Calculated properties

gas-phase abstraction Ti(CH3CH(CH3)O)4 + H → Ti(CH3CH(CH3)O)3(CH3C(CH3)O) + H2 / transition-state theory with Eckart tunneling on PBE0-D3(BJ)//ωB97X-D3(BJ) (remark: not checked against measurements) / log10 k at 100 °C (high-pressure limit, k in cm³ molecule⁻¹ s⁻¹): -10.4 / log10 k at 200 °C (high-pressure limit, k in cm³ molecule⁻¹ s⁻¹): -10.4 / log10 k at 300 °C (high-pressure limit, k in cm³ molecule⁻¹ s⁻¹): -10.4 / log10 k at 400 °C (high-pressure limit, k in cm³ molecule⁻¹ s⁻¹): -10.4
the gas-phase protolysis NbBr5 + (CH3)3CNH2 → Nb((CH3)3CNH)Br4 + HBr / transition-state theory with Eckart tunneling on r2SCAN-D4//ωB97X-D3(BJ) (remark: the same calculation in ωB97M-V missed its lab check on rates) / log10 k at 100 °C (high-pressure limit, k in cm³ molecule⁻¹ s⁻¹): -20.4 / log10 k at 200 °C (high-pressure limit, k in cm³ molecule⁻¹ s⁻¹): -19.4 / log10 k at 300 °C (high-pressure limit, k in cm³ molecule⁻¹ s⁻¹): -18.7 / log10 k at 400 °C (high-pressure limit, k in cm³ molecule⁻¹ s⁻¹): -18.2
the gas-phase insertion SiCl(CH3)3 + SiHCl → CH3Si(CH3)2SiHCl2 / transition-state theory with Eckart tunneling on PBE0-D3(BJ)//ωB97X-D3(BJ) (remark: the same calculation in ωB97M-V missed its lab check on rates; may be far slower at low pressure) / log10 k at 100 °C (high-pressure limit, k in cm³ molecule⁻¹ s⁻¹): -14.6 / log10 k at 200 °C (high-pressure limit, k in cm³ molecule⁻¹ s⁻¹): -14.6 / log10 k at 300 °C (high-pressure limit, k in cm³ molecule⁻¹ s⁻¹): -14.6 / log10 k at 400 °C (high-pressure limit, k in cm³ molecule⁻¹ s⁻¹): -14.6
gas-phase protolysis Co(EtCp)2 + CH3OH → Co(CH3O)(EtCp) + EtCpH, EtCpH: 1-ethylcyclopentadiene / transition-state theory with Eckart tunneling on PW6B95-D3(BJ)//ωB97X-D3(BJ) (remark: the same calculation in ωB97M-V missed its lab check on rates; needs a change of spin, so may be far slower; another path, which needs no crossing of spins, may set the rate) / decadic logarithm of the limiting high-pressure rate constant k∞ in cm³ molecule⁻¹ s⁻¹ at 100 °C on the quartet potential energy surface: -24.8 / decadic logarithm of the limiting high-pressure rate constant k∞ in cm³ molecule⁻¹ s⁻¹ at 200 °C on the quartet potential energy surface: -22.5 / decadic logarithm of the limiting high-pressure rate constant k∞ in cm³ molecule⁻¹ s⁻¹ at 300 °C on the quartet potential energy surface: -21.0 / decadic logarithm of the limiting high-pressure rate constant k∞ in cm³ molecule⁻¹ s⁻¹ at 400 °C on the quartet potential energy surface: -19.9
protolytic elimination of HF from WHF5 + H2 to form WH2F4 in the gas phase / transition-state theory with Eckart tunneling on CCSD(T)//ωB97X-D3(BJ) (remark: the same calculation in ωB97M-V missed its lab check on rates; its basis overbinds saddles with such heavy atoms, so the barrier is probably too low) / log10 k at 100 °C (high-pressure limit, k in cm³ molecule⁻¹ s⁻¹): -27.5 / log10 k at 200 °C (high-pressure limit, k in cm³ molecule⁻¹ s⁻¹): -24.4 / log10 k at 300 °C (high-pressure limit, k in cm³ molecule⁻¹ s⁻¹): -22.3 / log10 k at 400 °C (high-pressure limit, k in cm³ molecule⁻¹ s⁻¹): -20.8
the gas-phase protolysis Ta(CH3)3Cl2 + CH3CH2OH → Ta(CH3CH2O)(CH3)2Cl2 + CH4 / transition-state theory with Eckart tunneling on ωB97M-V//ωB97X-D3(BJ) (remark: this method missed its lab check on rates) / log10 k at 100 °C (high-pressure limit, k in cm³ molecule⁻¹ s⁻¹): -19.5 / log10 k at 200 °C (high-pressure limit, k in cm³ molecule⁻¹ s⁻¹): -18.7 / log10 k at 300 °C (high-pressure limit, k in cm³ molecule⁻¹ s⁻¹): -18.2 / log10 k at 400 °C (high-pressure limit, k in cm³ molecule⁻¹ s⁻¹): -17.7
the gas-phase protolysis SiCl(CH3)2(N(CH3)2) + HCl → SiCl2(CH3)(N(CH3)2) + CH4 / transition-state theory with Eckart tunneling on CCSD(T)//ωB97X-D3(BJ) (remark: the same calculation in ωB97M-V missed its lab check on rates) / log10 k at 100 °C (high-pressure limit, k in cm³ molecule⁻¹ s⁻¹): -37.0 / log10 k at 200 °C (high-pressure limit, k in cm³ molecule⁻¹ s⁻¹): -32.1 / log10 k at 300 °C (high-pressure limit, k in cm³ molecule⁻¹ s⁻¹): -28.8 / log10 k at 400 °C (high-pressure limit, k in cm³ molecule⁻¹ s⁻¹): -26.5
the gas-phase abstraction Ru(C6H6)(chd) + Br → Ru(cyclo[CH2CHCHCHCHCH])(C6H6) + HBr, chd: 1,3-cyclohexadiene / transition-state theory with Eckart tunneling on r2SCAN-D4//ωB97X-D3(BJ) (remark: not checked against measurements; overstated, as the saddle lies below the reactants; the pair may be trapped as a complex) / log10 k at 100 °C (high-pressure limit, k in cm³ molecule⁻¹ s⁻¹): -9.5 / log10 k at 200 °C (high-pressure limit, k in cm³ molecule⁻¹ s⁻¹): -9.5 / log10 k at 300 °C (high-pressure limit, k in cm³ molecule⁻¹ s⁻¹): -9.5 / log10 k at 400 °C (high-pressure limit, k in cm³ molecule⁻¹ s⁻¹): -9.4